Task: estimate the DFT-r2SCAN result for a neutral N vacancy in Nb2CN [Pmm2] (32-atom cell, from the pure elements).
Answer: formation energy 3.54 eV

Task: estimate the DFT-r2SCAN result for the neutral Nb vacancy in barium strontium niobium oxide (BaSrNb$_2$O$_6$) [P4/mmm] (relative to the pure elements, supercell of 30 atoms) (remark: doubtful: it includes the strain energy of another functional's geometry).
Answer: formation energy 2.46 eV

Task: estimate the DFT (LDA) result for the neutral Sb vacancy in lithium antimonide [Fm-3m] (Sb-rich limit, 32-atom supercell).
Answer: formation energy 3.84 eV

Task: estimate the revPBE result for the neutral O vacancy (next to 1 Ga) in scandium gallium aluminum oxide (ScGa$_2$AlO$_6$) [Cm] (relative to the pure elements, supercell of 30 atoms) (remark: doubtful: it includes the strain energy of another functional's geometry).
Answer: formation energy 4.46 eV

Task: estimate the PBE+D3(BJ) result for the neutral Ca vacancy in C15 Al$_2$Ca (Ca-rich limit, 24-atom supercell) (remark: doubtful: it includes the strain energy of another functional's geometry).
Answer: formation energy 2.62 eV

Task: estimate the DFT-PBEsol result for a neutral Li interstitial in Ga5AlAs6 [Pm] (24-atom cell, from the pure elements) (remark: doubtful).
Answer: formation energy 0.16 eV

Q: What does DFT-PBE give for the neutral Cr vacancy in strontium chromium vanadium oxide (Sr$_2$CrVO$_6$) [Fm-3m] (relative to the pure elements, supercell of 40 atoms) (remark: doubtful)?
A: The formation energy is 4.90 eV.

Task: estimate the DFT-r2SCAN result for the neutral P vacancy in AlGaPSb [R3m] (relative to the pure elements, supercell of 28 atoms) (remark: doubtful: it includes the strain energy of another functional's geometry).
Answer: formation energy 3.45 eV

Q: What does r2SCAN+rVV10 give for a neutral Si interstitial in HfZr3Si4S4 [I4mm] (24-atom cell, from the pure elements) (remark: doubtful: it includes the strain energy of another functional's geometry)?
A: The formation energy is 5.12 eV.

Q: What does MACE-MPA-0 (machine-learned potential) give for the neutral Mg vacancy in magnesium cadmium tin oxide (MgCdSn$_2$O$_6$) [R3] (relative to the pure elements, supercell of 40 atoms)?
A: The formation energy is 7.75 eV.

Q: What does PET-OMat-S+D3(BJ) (machine-learned potential) give for a neutral P-on-In antisite defect (site 3 of 5) in AlAs$_5$In$_5$P [P1] (relative to the pure elements, supercell of 24 atoms)?
A: The formation energy is 1.92 eV.

Q: What does DFT-r2SCAN give for the neutral Zr vacancy (site 1 of 3) in hafnium zirconium vanadium nitride (Hf$_2$Zr$_3$VN$_6$) [C2] (relative to the pure elements, supercell of 36 atoms) (remark: doubtful: it includes the strain energy of another functional's geometry)?
A: The formation energy is 1.21 eV.

Task: estimate the MACE-MPA-0+D3(BJ) (machine-learned potential) result for a neutral Mg-on-Ga antisite (4-fold site) in Mg2Ga3AlO8 [Cm] (28-atom cell, from the pure elements).
Answer: formation energy -0.62 eV

Task: estimate the DFT-PBEsol result for the neutral Ga vacancy (site 1 of 4) in AlGa$_2$N$_2$P [P3m1] (relative to the pure elements, supercell of 36 atoms).
Answer: formation energy -0.53 eV

Q: What does rev-vdW-DF2 give for the neutral Nb vacancy (next to 6 Se) in Nb$_2$Se$_5$Te$_3$W$_2$ [P3m1] (relative to the pure elements, supercell of 36 atoms)?
A: The formation energy is 4.64 eV.

Q: What does PW91 give for a neutral Na-on-Li antisite defect in sodium lithium niobium oxide (NaLiNb$_2$O$_6$) [R3] (relative to the pure elements, supercell of 40 atoms) (remark: doubtful: it includes the strain energy of another functional's geometry)?
A: The formation energy is 0.29 eV.

Q: What does DFT-r2SCAN give for a neutral Ta-on-Sc antisite defect in wolframite-type scandium tantalate (relative to the pure elements, supercell of 24 atoms)?
A: The formation energy is 4.89 eV.

Q: What does PET-MAD-S 1.6 (machine-learned potential) give for a neutral Sn-on-Se antisite (next to 3 Pt) in SnPtSe4 [P-3m1] (24-atom cell, from the pure elements) (remark: doubtful: it includes the strain energy of another functional's geometry)?
A: The formation energy is 0.74 eV.

Q: What does DFT-PBEsol give for the neutral Ge vacancy (next to 4 Ge) in Ge$_3$Si [P-4m2] (Ge-rich limit, 32-atom supercell)?
A: The formation energy is 2.59 eV.

Task: estimate the vdW-DF result for a neutral C-on-Ti antisite defect in C$_2$SiTi [R3m] (relative to the pure elements, supercell of 64 atoms) (remark: doubtful: it includes the strain energy of another functional's geometry).
Answer: formation energy 3.29 eV

Q: What does DFT-PBEsol give for a neutral C interstitial in zinc blende hafnium carbide (C-rich limit, 32-atom supercell)?
A: The formation energy is 1.07 eV.

Q: What does DFT-r2SCAN give for the neutral Zr vacancy (site 2 of 2) in Zr$_3$Ag intermetallic [Pm-3m] (Zr-rich limit, 32-atom supercell)?
A: The formation energy is 1.73 eV.

Task: estimate the DFT-PBEsol result for the neutral Mo vacancy in molybdenum diboride [P6$_3$/mmc] (B-rich limit, 48-atom supercell).
Answer: formation energy 2.13 eV

Task: estimate the DFT-r2SCAN result for a neutral vacancy in α-iron (relative to the pure elements, supercell of 32 atoms).
Answer: formation energy 1.98 eV
In experiments on Fe (α, Im-3m), the vacancy formation energy is 1.6 eV (ferromagnetic).